formula; space group; system; method; remark; result
Tl2Fe3S4; Ibam; -; HSE03; -; average DOS within approximately ±0.4 eV of the Fermi level 0.412 states/eV per atom
B2 CoFe; #221; W replacing Co, 1 out of 16; PBEsol; -; "average DOS within approximately ±0.4 eV of the Fermi level 0.955 states/eV per atom; spin polarization near the Fermi level -54.96 %; total magnetic moment per cell 67.5 Bohr magnetons; largest on-site spin moment 2.716 Bohr magnetons"
monoclinic Ru5Rh4Pt; #6; neutral Ru vacancy (site 3 of 5), supercell of 40 atoms; HSE03; -; average DOS within approximately ±0.4 eV of the Fermi level 0.973 states/eV per atom
triclinic YNiZn11; #2; neutral Zn vacancy (next to 10 Zn), supercell of 26 atoms; OFR2; -; average DOS within approximately ±0.4 eV of the Fermi level 0.408 states/eV per atom
trigonal Sn5Te7; #164; Br replacing Te (site 1 of 4), 1 out of 21; MS1; -; average DOS within approximately ±0.4 eV of the Fermi level 0.504 states/eV per atom
orthorhombic Mg2Pd3Cu3; #47; Li replacing Cu (next to 4 Cu, 4 Mg and 4 Pd), 1 out of 12; HSE03; -; average DOS within approximately ±0.4 eV of the Fermi level 0.197 states/eV per atom
Co2Ni3Si10; Immm; -; WC; -; average DOS within approximately ±0.4 eV of the Fermi level 0.174 states/eV per atom
orthorhombic SrCu2O3; #65; -; SOGGA; -; average DOS within approximately ±0.4 eV of the Fermi level 0.314 states/eV per atom
triclinic Ti2NiAs; #2; -; PBEsol; doubtful: it relaxed to a cell whose proportions differ from the given one's by over 8%; average DOS within approximately ±0.4 eV of the Fermi level 0.861 states/eV per atom
hexagonal Sc4InGeC2; #187; neutral Ge vacancy, supercell of 32 atoms; HSE06; -; average DOS within approximately ±0.4 eV of the Fermi level 0.319 states/eV per atom
tetragonal Ta4AlGe; #124; -; r2SCAN; -; average DOS within approximately ±0.4 eV of the Fermi level 0.557 states/eV per atom
MgTi3C; Pm-3m; Sn substituting for Mg, 1 in 8; PBEsol; -; average DOS within approximately ±0.4 eV of the Fermi level 0.635 states/eV per atom
orthorhombic MoP2; #36; In replacing Mo, with 8.33% indium; HISS; -; average DOS within approximately ±0.4 eV of the Fermi level 0.128 states/eV per atom
La2BiO2; I4/mmm; Nb substituting for La, 10% Nb; r2SCAN; -; average DOS within approximately ±0.4 eV of the Fermi level 0.283 states/eV per atom
rhombohedral CsTcF6; #166; -; PBEsol; doubtful: the average over energy may be far from the value at the Fermi level itself, and can even change the other way; average DOS within approximately ±0.4 eV of the Fermi level 1.043 states/eV per atom
tetragonal Pd6CuGa; #123; neutral Ga-on-Cu antisite, supercell of 32 atoms; HISS; -; average DOS within approximately ±0.4 eV of the Fermi level 0.572 states/eV per atom
LaPd9In2; P4/mmm; neutral Pd vacancy (site 1 of 4), 24-atom cell; r2SCAN+SOC; -; average DOS within approximately ±0.4 eV of the Fermi level 0.590 states/eV per atom
trigonal ZrPtSe2Te2; #156; neutral Zr vacancy (next to 6 Se), supercell of 36 atoms; OFR2; -; average DOS within approximately ±0.4 eV of the Fermi level 0.356 states/eV per atom
trigonal Y3PdAg2; #164; -; r2SCAN; -; average DOS within approximately ±0.4 eV of the Fermi level 0.645 states/eV per atom
cubic YScRhNi; #216; Ti replacing Sc, 1 out of 8; HSE12s; -; average DOS within approximately ±0.4 eV of the Fermi level 0.516 states/eV per atom
tetragonal La2Pt2Au; #127; -; PBEsol; -; average DOS within approximately ±0.4 eV of the Fermi level 0.544 states/eV per atom
tetragonal ordered Hf0.5Ti0.5NiGe2; #99; -; HISS; -; average DOS within approximately ±0.4 eV of the Fermi level 0.434 states/eV per atom
D019 MoCo3; -; W replacing Co, 1 out of 18; r2SCAN+rVV10; -; "average DOS within approximately ±0.4 eV of the Fermi level 0.774 states/eV per atom; spin polarization near the Fermi level -5.90 %; total magnetic moment per cell 11.31 Bohr magnetons; largest on-site spin moment 1.129 Bohr magnetons"
Ru2Co3NiAl6; Pmmm; -; HISS; -; average DOS within approximately ±0.4 eV of the Fermi level 0.178 states/eV per atom
La2Au2Al; P4/mbm; neutral Al vacancy, 30-atom cell; HSE12s; -; average DOS within approximately ±0.4 eV of the Fermi level 0.609 states/eV per atom
cubic Hf3ZrN; #221; -; r2SCAN-L; -; average DOS within approximately ±0.4 eV of the Fermi level 0.868 states/eV per atom
tetragonal Nb2Ru2Au; #127; neutral Ru-on-Nb antisite, supercell of 30 atoms; r2SCAN; -; average DOS within approximately ±0.4 eV of the Fermi level 0.662 states/eV per atom
tetragonal CaZn2Al2; #129; Sn replacing Zn (5-fold site), with 25% tin; optB88-vdW; -; average DOS within approximately ±0.4 eV of the Fermi level 0.290 states/eV per atom
tetragonal HfRuPtSi2; #119; Cu replacing Pt, 1 out of 5; HSE06; -; average DOS within approximately ±0.4 eV of the Fermi level 0.310 states/eV per atom
V2Cr3; I4/mmm; neutral Cr-on-V antisite, 25-atom cell; PBEsol; -; average DOS within approximately ±0.4 eV of the Fermi level 0.678 states/eV per atom
tetragonal CsF2; #139; K replacing Cs, with 12.5% potassium; r2SCAN+D3(BJ); -; average DOS within approximately ±0.4 eV of the Fermi level 0.531 states/eV per atom
hexagonal Hf2MnCo3; #194; Zr replacing Hf, 1 out of 12; SOGGA; not the ground state; "average DOS within approximately ±0.4 eV of the Fermi level 1.187 states/eV per atom; spin polarization near the Fermi level -12.89 %; total magnetic moment per cell 20.11 Bohr magnetons; largest on-site spin moment 2.099 Bohr magnetons"